Calculated properties

We ran r²SCAN+rVV10 on LiLaS2 in P3m1 and found that its magnetic moment per atom is 0.00 μB/atom.